Simulation summary

Al4CoRu2 (No. 123) was studied in r²SCAN, where its formation energy equals -0.6 eV/atom.
Within BEEF-vdW, Ni5Pd5Ta2 (No. 47) is found to have a volume of 14 Å³/atom.
Within r²SCAN, orthorhombic TiNiSi (Pnma) (+2% uniaxial strain along [100], other dimensions held) is found to have a density of states within about 0.4 eV of the Fermi level of 0.487 states/eV per atom, an energy relative to the unstrained cell of 4.495 meV/atom and a uniaxial stress, positive in tension of 5.845 GPa.
O4TiW (No. 109) was studied in PBEsol, where its formation energy equals -2.5 eV/atom.
InGa6P4Sb3 (Cm) (+1.5% uniaxial strain along [010]) was studied in mTASK, where its median energy of the optical transitions equals 4.643 eV.
Within r²SCAN, orthorhombic AgCNS (No. 58) is found to have a mean electron effective mass of 0.81 m_e.
Within rev-vdW-DF2, titanium tritelluride (TiTe3) (No. 11) (-1.5% uniaxial deformation along [100]) is found to have a density of states within about 0.2 eV of the Fermi level of 0.391 states/eV per atom, an energy relative to the unstrained cell of 2.426 meV/atom and a uniaxial stress, positive in tension of -1.897 GPa.
tantalum carbide (TaC) (No. 194) was studied in LDA, where its computed band gap equals 0.0 eV.
TaNbPd6 (P21/m) (at 4 GPa) was studied in PET-MAD-S 1.6 (machine-learned potential), where its volume equals 15 Å³/atom.
Within MACE-MPA-0 (machine-learned potential), O8SSb8Te3 (No. 123) is found to have a formation energy of -0.9 eV/atom.
Within HSE06, cubic perovskite BaNbO3 (at 6 GPa) is found to have a density of states within about 0.2 eV of the Fermi level of 0.169 states/eV per atom.
Co6MnSc4Ti (No. 164) was studied in PET-OMat-S (machine-learned potential) (remark: without LO-TO splitting), where its highest zone-center phonon frequency equals 294 cm-1.